{"formula": "VHgAgO4(010)", "sg": "C2/c", "xc": "r²SCAN", "surface energy per unit area [J/m²]": 0.29}
{"formula": "Mn5Si3(11-22)", "sg": "P63/mcm", "xc": "r²SCAN", "surface energy per unit area [J/m²]": 1.74}
{"formula": "Pt5Ba6Te16(101)", "sg": "C2/m", "xc": "r²SCAN", "remark": "may be polar", "surface energy per unit area [J/m²]": 0.39}
{"formula": "Tc2Mo2C3(0001)", "sg": "P-6m2", "xc": "r²SCAN", "surface energy per unit area [J/m²]": 3.29}
{"formula": "alpha-selenium nitride(201)", "xc": "r2SCAN+rVV10", "surface energy per unit area [J/m²]": 0.21}
{"formula": "Ba4GeTe2(211)", "sg": "I-42d", "xc": "r2SCAN+rVV10", "remark": "may be polar", "surface energy per unit area [J/m²]": 0.59}
{"formula": "Sc2Zr2Mn3Fe3Ru2", "sg": "P-6m2", "case": "(10-10) surface", "xc": "r²SCAN", "surface energy per unit area [J/m²]": 1.89}
{"formula": "Sr2Pd2Au15", "sg": "R-3m", "case": "(21-31) surface", "xc": "r²SCAN", "surface energy per unit area [J/m²]": 0.95}
{"formula": "4H-AlN", "sg": "P63mc", "case": "(20-21) surface", "xc": "r²SCAN", "remark": "may be polar", "surface energy per unit area [J/m²]": 3.11}
{"formula": "PdGe4O4(551)", "sg": "F-43m", "xc": "r2SCAN+rVV10", "surface energy per unit area [J/m²]": 0.36}
{"formula": "In2PtPd(10-10)", "sg": "P-3m1", "xc": "r²SCAN", "surface energy per unit area [J/m²]": 0.92}
{"formula": "AlPtNb(113)", "sg": "Cmcm", "xc": "r²SCAN", "surface energy per unit area [J/m²]": 2.17}
{"formula": "Au2AgZr6(010)", "sg": "Fmmm", "xc": "PBEsol", "surface energy per unit area [J/m²]": 1.85}
{"formula": "Cd3ZnTe2Se2", "sg": "Pmn21", "case": "(010) surface", "xc": "r2SCAN+rVV10", "surface energy per unit area [J/m²]": 0.37}
{"formula": "Rh2HfSn", "sg": "I4/mmm", "case": "(100) surface", "xc": "r²SCAN", "surface energy per unit area [J/m²]": 1.76}
{"formula": "KHgF3", "sg": "Pnma", "case": "(100) surface", "xc": "r²SCAN", "surface energy per unit area [J/m²]": 0.33}
{"formula": "SnCu3(010)", "sg": "Cmcm", "xc": "r²SCAN", "surface energy per unit area [J/m²]": 0.91}
{"formula": "InHfRh2(213)", "sg": "I4/mmm", "xc": "r²SCAN", "surface energy per unit area [J/m²]": 1.90}
{"formula": "Ta3TiSi2(021)", "sg": "Cmmm", "xc": "r²SCAN", "surface energy per unit area [J/m²]": 2.65}
{"formula": "Ti2Ra3O7(001)", "sg": "I4/mmm", "xc": "r²SCAN", "surface energy per unit area [J/m²]": 0.28}
{"formula": "Os4ZrY(10-11)", "sg": "P63mc", "xc": "r²SCAN", "surface energy per unit area [J/m²]": 2.56}
{"formula": "perovskite YGaO3", "sg": "Pnma", "case": "(112) surface", "xc": "r2SCAN+rVV10", "surface energy per unit area [J/m²]": 1.68}
{"formula": "AcAl2", "sg": "I41/amd", "case": "(101) surface", "xc": "r²SCAN", "surface energy per unit area [J/m²]": 1.09}
{"formula": "LaCaN3(111)", "sg": "P4/nmm", "xc": "r²SCAN", "surface energy per unit area [J/m²]": 0.69}